Calculated properties

Crystal	Symmetry	System	Method	Remark	Result
FeNiPt₂	#47	-	PBE	-	ΔE_f -0.2 eV atom⁻¹
CoGeNiSi	#31	-	SevenNet-0 (machine-learned potential)	-	bulk elastic modulus 164 GPa
ordered SnGePI₀.₅Br₀.₅	-	freestanding sheet, biaxial in-plane strain ε = +1.5%	r2SCAN	doubtful	ionization potential (IP) 5.4 eV
CoMnNiPb	#216	-	PBE	-	volume 15 Å³ per atom
MoN₂Zr	#164	ordered P-3m1 structure with 8% unlike-atom pairs	r2SCAN	-	volume 11 Å³ per atom
Hg₂Te₃Zn	#44	-0.75% equibiaxial strain in (010)	LDA	-	frequency of the lowest Γ-point optical mode (negative values denote imaginary frequencies) 24.67 cm-1
InGaSe2	P63mc	-	PET-OMat-S+D3(BJ) (machine-learned potential)	-	Hill shear modulus 15.72 GPa; Young's modulus (Voigt–Reuss–Hill average) 40.13 GPa; elastic constant C11 72.36 GPa; elastic constant C12 24.53 GPa; elastic constant C13 11.80 GPa; elastic constant C33 42.08 GPa
ordered Ba₀.₅Sr₀.₅ZrO₃	#65	-	r2SCAN	-	volume 14 Å³ per atom
AsNbSe₄	#65	-	r2SCAN	-	DOS(E_F) 0.261 states/eV per atom
Hf₂O₈VZr	#65	-1.2% equibiaxial strain in (001)	vdW-DF	-	near-Fermi-level density of states (DOS, window half-width ≈ 0.4 eV) 0.256 states/eV per atom; spin polarisation near the Fermi level 99.43 %; maximum local spin moment 0.988 Bohr magnetons; strain energy 2.995 meV/atom; average in-plane stress (tensile positive) -3.944 GPa
cubic calcium titanate	-	at 1.5 gigapascals	PBE	-	frequency of the lowest Γ-point optical mode (negative values denote imaginary frequencies) -141.4 cm-1
AgAl₅S₈	#216	-	PBE	-	m_h* (harmonic average over directions) 1.062 m_0